DFT results

Calculations on Bi₂O₃ (space group R3̄c) with r²SCAN+D4 yield a static dielectric constant of 47.4. Experiment gives Bi2O3 (P21/c) a static permittivity of 40.